Calculated properties

HSE06 on r²SCAN geometries run on amorphous In-Zn-O with In:Zn = 1:2, O atom (bonded to 1 In and 3 Zn; 2.85 Å from the defect) at an O vacancy (charge 0; the missing O was bonded to 2 In and 1 Zn; nearest metals Zn at 1.6 Å, In at 1.7 Å, In at 1.8 Å, In at 3.3 Å and Zn at 3.6 Å) (remark: such values missed their lab check; a learned potential made the glass) finished: NQCC C_Q for ¹⁷O = -1.24 MHz
r²SCAN with semicore states run on amorphous In-Zn-O with In:Zn = 1:1, O atom (bonded to 3 In and 1 Zn at 1.93 to 2.18 Å), quenched sample no. 7, free of defects (remark: such values missed their lab check; a learned potential made the glass; the sign means little, as η is near 1) finished: NQCC C_Q for ¹⁷O = -1.79 MHz
r²SCAN run on amorphous In-Ga-Zn-O (In:Ga:Zn = 1:4:1), O atom (bonded to 3 Ga; 3.79 Å from the defect) at an O vacancy holding two H (charge 0; as two H on metals; the missing O was bonded to 2 Ga and 1 Zn; nearest metals Ga at 1.8 Å, Ga at 2.4 Å, Zn at 2.6 Å, Ga at 3.0 Å and Ga at 3.6 Å) (remark: such values missed their lab check; a learned potential made the glass; includes a lasting rearrangement of the glass) finished: NQCC C_Q for ¹⁷O = 5.29 MHz, η (EFG) = 0.23
HSE06 on r²SCAN geometries run on amorphous Ga-Zn oxide (Ga:Zn = 1:2), O atom (bonded to 2 Ga and 1 Zn; 2.56 Å from the defect) at interstitial H (charge -1; as H on metal; nearest metals Zn at 1.6 Å, Ga at 2.9 Å, Zn at 3.0 Å, Zn at 3.2 Å and Ga at 3.4 Å) (remark: such values missed their lab check; a learned potential made the glass; usually not the lowest form at this charge) finished: NQCC C_Q for ¹⁷O = 5.67 MHz
LAK on r²SCAN geometries run on amorphous In-Ga-Zn-O (In:Ga:Zn = 10:1:1), O atom (bonded to 4 In; 3.39 Å from the defect) at interstitial H (charge +1; as a hydroxyl; nearest metals In at 2.5 Å, In at 2.6 Å, In at 2.6 Å, In at 2.7 Å and In at 3.2 Å) (remark: such values missed their lab check; a learned potential made the glass) finished: NQCC C_Q for ¹⁷O = -2.16 MHz
HSE06 on r²SCAN geometries run on non-crystalline Ga₂O₃, O atom (bonded to 3 Ga; 1.86 Å from the defect) at interstitial H (charge +1; as a hydroxyl; nearest metals Ga at 2.5 Å, Ga at 2.5 Å, Ga at 2.7 Å, Ga at 2.9 Å and Ga at 3.1 Å) (remark: such values missed their lab check; a learned potential made the glass; the sign means little, as η is near 1) finished: NQCC C_Q for ¹⁷O = -2.67 MHz
HSE06 on r²SCAN geometries run on amorphous In-Ga-O with In:Ga = 1:5, O atom (bonded to 3 Ga; 3.73 Å from the defect) at an O vacancy (charge +2; the missing O was bonded to 3 Ga; nearest metals Ga at 2.0 Å, Ga at 2.0 Å, Ga at 2.3 Å, Ga at 2.8 Å and Ga at 3.0 Å) (remark: such values missed their lab check; a learned potential made the glass) finished: NQCC C_Q for ¹⁷O = 4.01 MHz
HSE06 on r²SCAN geometries run on amorphous In-Ga-Zn-O (In:Ga:Zn = 2:3:1), O atom (bonded to 1 In and 2 Ga; 2.66 Å from the defect) at an O vacancy (charge +2; the missing O was bonded to 2 In and 1 Ga; nearest metals In at 2.1 Å, In at 2.4 Å, Ga at 2.8 Å, Ga at 3.1 Å and Zn at 3.3 Å) (remark: such values missed their lab check; a learned potential made the glass; includes a lasting rearrangement of the glass) finished: NQCC C_Q for ¹⁷O = 5.04 MHz
HSE06 on r²SCAN geometries run on amorphous Ga-Zn oxide (Ga:Zn = 1:1), O atom (of a hydroxyl; neighbours Zn at 2.00 Å (which has 5 O), Zn at 2.03 Å (4 O), Zn at 2.04 Å (3 O); H at 0.996 Å; 1.0 Å from the defect) at interstitial H (charge -1; as a hydroxyl; nearest metals Zn at 2.2 Å, Ga at 2.5 Å, Zn at 2.5 Å, Zn at 2.7 Å and Ga at 3.0 Å) (remark: such values missed their lab check; a learned potential made the glass; metals trap two of the electrons) finished: NQCC C_Q for ¹⁷O = -3.94 MHz, η (EFG) = 0.87
HSE06 on r²SCAN geometries run on amorphous In-Ga-Zn-O (In:Ga:Zn = 1:2:1), O atom (bonded to 2 In and 1 Ga; 2.62 Å from the defect) at an O vacancy with one H 3.9 Å away (charge -1; as H on metal; the missing O was bonded to 1 In, 2 Ga and 1 Zn; the metals nearest to the vacant site are Ga at 1.8 Å, In at 2.0 Å, In at 2.2 Å, Zn at 2.5 Å and In at 3.2 Å) (remark: such values missed their lab check; a learned potential made the glass; the structure isn't a minimum in HSE06; metals trap two of the electrons, and in HSE06 such forms are almost never as stable as charge +1) finished: NQCC C_Q for ¹⁷O = 4.89 MHz
LAK on r²SCAN geometries run on non-crystalline In₂O₃, O atom (neighbours In at 2.06 Å (which has 4 O), In at 2.10 Å (5 O), In at 2.21 Å (6 O); 2.65 Å from the defect) at an O vacancy (charge +2; the missing O was bonded to 3 In; nearest metals In at 2.1 Å, In at 2.2 Å, In at 2.5 Å, In at 3.4 Å and In at 3.8 Å) (remark: such values missed their lab check; a learned potential made the glass) finished: NQCC C_Q for ¹⁷O = 5.58 MHz, η (EFG) = 0.31
r²SCAN run on amorphous Ga-Zn-O with Ga:Zn = 1:5, O atom (bonded to 1 Ga and 2 Zn; 3.77 Å from the defect) at interstitial H (charge -1; as a hydroxyl; nearest metals Zn at 2.2 Å, Zn at 2.4 Å, Zn at 2.4 Å, Zn at 2.4 Å and Zn at 2.8 Å) (remark: such values missed their lab check; a learned potential made the glass; it may ionize in a larger cell; metals trap two of the electrons, and in HSE06 such forms are almost never as stable as charge +1; includes a lasting rearrangement of the glass) finished: NQCC C_Q for ¹⁷O = 5.50 MHz, η (EFG) = 0.36
HSE06 on r²SCAN geometries run on amorphous In-Ga oxide (In:Ga = 1:1), O atom (bonded to 2 In and 1 Ga; 2.18 Å from the defect) at an O vacancy holding one H (charge -1; as H on metal; the missing O was bonded to 1 In and 3 Ga; nearest metals In at 1.5 Å, Ga at 1.7 Å, Ga at 2.1 Å, Ga at 2.7 Å and Ga at 3.0 Å) (remark: such values missed their lab check; a learned potential made the glass; metals trap two of the electrons, and in HSE06 such forms are almost never as stable as charge +1; includes a lasting rearrangement of the glass; the sign means little, as η is near 1) finished: NQCC C_Q for ¹⁷O = -5.89 MHz
r²SCAN run on amorphous In-Zn-O with In:Zn = 1:3, O atom (bonded to 1 In and 3 Zn; 3.18 Å from the defect) at an O vacancy holding one H (charge -1; as H on metal; the missing O was bonded to 1 In and 3 Zn; nearest metals Zn at 1.9 Å, Zn at 2.0 Å, Zn at 2.1 Å, In at 2.2 Å and Zn at 3.1 Å) (remark: such values missed their lab check; a learned potential made the glass; it may ionize in a larger cell; metals trap two of the electrons, and in HSE06 such forms are almost never as stable as charge +1; the sign means little, as η is near 1) finished: NQCC C_Q for ¹⁷O = -1.01 MHz, η (EFG) = 0.98
r²SCAN run on amorphous In-Ga-Zn-O (In:Ga:Zn = 3:1:2), O atom (bonded to 1 In, 1 Ga and 1 Zn; 3.19 Å from the defect) at an O vacancy holding one H (charge +1; as H on metal; the missing O was bonded to 1 In and 2 Zn; nearest metals Zn at 1.9 Å, Zn at 2.0 Å, In at 2.1 Å, In at 3.3 Å and Ga at 3.4 Å) (remark: such values missed their lab check; a learned potential made the glass) finished: NQCC C_Q for ¹⁷O = 5.63 MHz, η (EFG) = 0.70
LAK on r²SCAN geometries run on amorphous In-Ga-Zn oxide (In:Ga:Zn = 1:3:2), O atom (bonded to 2 Ga and 1 Zn; 3.62 Å from the defect) at interstitial H (charge +1; as a hydroxyl; nearest metals Ga at 2.3 Å, Zn at 2.4 Å, Zn at 2.5 Å, Zn at 2.7 Å and Ga at 2.9 Å) (remark: such values missed their lab check; a learned potential made the glass; includes a lasting rearrangement of the glass) finished: NQCC C_Q for ¹⁷O = 4.68 MHz
r²SCAN with semicore states run on amorphous In-Ga-Zn oxide (In:Ga:Zn = 2:1:3), O atom (bonded to 2 In, 1 Ga and 1 Zn at 1.87 to 2.49 Å), defect-free, quenched sample 6 (remark: such values missed their lab check; a learned potential made the glass) finished: NQCC C_Q for ¹⁷O = 4.04 MHz
LAK on r²SCAN geometries run on amorphous In-Zn-O with In:Zn = 2:1, O atom (bonded to 3 In at 2.06 to 2.09 Å), quenched sample no. 8, free of defects (remark: such values missed their lab check; a learned potential made the glass) finished: NQCC C_Q for ¹⁷O = 4.72 MHz
r²SCAN run on amorphous In-Ga-Zn-O (In:Ga:Zn = 4:1:1), O atom (bonded to 2 In, 1 Ga and 1 Zn; 3.72 Å from the defect) at an O vacancy holding two H (charge +2; as one H on metal and a hydroxyl; the missing O was bonded to 3 In and 1 Zn; nearest metals In at 2.1 Å, In at 2.3 Å, Zn at 2.3 Å, In at 2.6 Å and Ga at 3.3 Å) (remark: such values missed their lab check; a learned potential made the glass) finished: NQCC C_Q for ¹⁷O = 1.92 MHz, η (EFG) = 0.47
LAK on r²SCAN geometries run on amorphous In-Zn-O with In:Zn = 5:1, O atom (bonded to 3 In at 2.07 to 2.12 Å), quenched sample no. 4, free of defects (remark: such values missed their lab check; a learned potential made the glass) finished: NQCC C_Q for ¹⁷O = 5.45 MHz
HSE06 on r²SCAN geometries run on amorphous In-Ga-Zn oxide (In:Ga:Zn = 3:1:1), O atom (bonded to 3 In and 1 Zn; 3.53 Å from the defect) at interstitial H (charge +1; as a hydroxyl; nearest metals In at 2.5 Å, Ga at 2.6 Å, Zn at 2.6 Å, In at 2.6 Å and In at 2.7 Å) (remark: such values missed their lab check; a learned potential made the glass) finished: NQCC C_Q for ¹⁷O = -1.54 MHz
HSE06 on r²SCAN geometries run on amorphous In-Ga-O with In:Ga = 1:2, O atom (bonded to 2 In and 1 Ga; 2.58 Å from the defect) at an O vacancy (charge +2; the missing O was bonded to 2 In and 1 Ga; nearest metals In at 2.1 Å, Ga at 2.2 Å, In at 2.5 Å, In at 2.9 Å and In at 3.1 Å) (remark: such values missed their lab check; a learned potential made the glass; includes a lasting rearrangement of the glass) finished: NQCC C_Q for ¹⁷O = 4.86 MHz
r²SCAN run on amorphous In-Ga-O with In:Ga = 3:1, O atom (bonded to 1 In and 2 Ga; 3.29 Å from the defect) at an O vacancy (charge +2; the missing O was bonded to 2 In and 2 Ga; nearest metals Ga at 2.2 Å, Ga at 2.3 Å, In at 2.3 Å, In at 2.4 Å and Ga at 3.6 Å) (remark: such values missed their lab check; a learned potential made the glass; the sign means little, as η is near 1) finished: NQCC C_Q for ¹⁷O = -5.07 MHz, η (EFG) = 0.90
LAK on r²SCAN geometries run on amorphous In-Ga-Zn-O (In:Ga:Zn = 3:2:1), O atom (bonded to 1 In and 2 Ga; to 2 In and 2 Ga without the defect; 2.85 Å from the defect) at an O vacancy (charge +2; the missing O was bonded to 1 In, 1 Ga and 2 Zn; nearest metals Ga at 2.3 Å, Zn at 2.3 Å, Zn at 2.5 Å, In at 2.6 Å and Zn at 3.1 Å) (remark: such values missed their lab check; a learned potential made the glass; the sign means little, as η is near 1) finished: NQCC C_Q for ¹⁷O = 4.20 MHz
r²SCAN with semicore states run on amorphous In-Ga-O with In:Ga = 2:1, O atom (bonded to 3 In at 2.06 to 2.13 Å), quenched sample no. 4, free of defects (remark: such values missed their lab check; a learned potential made the glass) finished: NQCC C_Q for ¹⁷O = 5.41 MHz
r²SCAN run on amorphous Ga-Zn-O with Ga:Zn = 5:1, O atom (bonded to 2 Ga and 2 Zn; 2.90 Å from the defect) at interstitial H (charge +1; as a hydroxyl; nearest metals Ga at 2.4 Å, Zn at 2.5 Å, Zn at 2.5 Å, Ga at 2.6 Å and Ga at 2.8 Å) (remark: such values missed their lab check; a learned potential made the glass) finished: NQCC C_Q for ¹⁷O = 3.74 MHz, η (EFG) = 0.69
HSE06 on r²SCAN geometries run on amorphous In-Ga-Zn-O (In:Ga:Zn = 2:1:1), O atom (bonded to 3 In and 1 Ga; 3.38 Å from the defect) at an O vacancy holding one H (charge +1; as H on metal; the missing O was bonded to 1 In, 2 Ga and 1 Zn; nearest metals Ga at 1.8 Å, Zn at 1.8 Å, In at 2.2 Å, Ga at 2.9 Å and In at 3.7 Å) (remark: such values missed their lab check; a learned potential made the glass; the sign means little, as η is near 1) finished: NQCC C_Q for ¹⁷O = -3.82 MHz
HSE06 on r²SCAN geometries run on amorphous Ga-Zn-O with Ga:Zn = 2:1, O atom (bonded to 2 Ga and 2 Zn; 3.58 Å from the defect) at an O vacancy holding one H (charge +1; as H on metal; the missing O was bonded to 3 Ga; nearest metals Ga at 1.8 Å, Ga at 1.9 Å, Ga at 2.9 Å, Ga at 3.5 Å and Zn at 3.5 Å) (remark: such values missed their lab check; a learned potential made the glass) finished: NQCC C_Q for ¹⁷O = -4.61 MHz
HSE06 on r²SCAN geometries run on amorphous InGaZnO4, O atom (bonded to 1 In, 1 Ga and 1 Zn; 3.04 Å from the defect) at interstitial H (charge -1; as H on metal; nearest metals Ga at 1.7 Å, Zn at 1.7 Å, Zn at 2.7 Å, Ga at 3.3 Å and Ga at 3.3 Å) (remark: such values missed their lab check; a learned potential made the glass; usually not the lowest form at this charge; includes a lasting rearrangement of the glass) finished: NQCC C_Q for ¹⁷O = 5.41 MHz